At the r2SCAN+rVV10 level, a surface Hf atom (bonded to 6 O, and to O of the adsorbate; 1.1 Å below the adsorbate-free surface's top heavy atom) beside intact adsorbed N2O on bare monoclinic HfO2(001) (coverage 0.95 per nm²) (remark: the surface is metastable, as it has a lower form) shows a shortest Hf–O bond of 2.01 Å, a largest bond length d(Hf–O) of 2.29 Å and a Hf(surface)-O(adsorbate) bond distance of 2.19 Å.